First-principles data

| formula | case | functional | remark | mean bond length of F bound to 1 cation (at the face with the lower vacuum level) [Å] | mean Bader charge of F bound to 1 cation (at the face with the lower vacuum level) [e] |
|---|---|---|---|---|---|
| vacuum-separated Hf0.5Zr0.5O2 (001) slab containing 6 cation layers and constructed from the monoclinic structure (space group P21/c) | Hf planes alternating with Zr planes, HF coverage: 2 per 27 Å² cell on each face | r²SCAN+rVV10 | not checked against measurements; sensitive to the arrangement of H | 1.98 | -0.74 |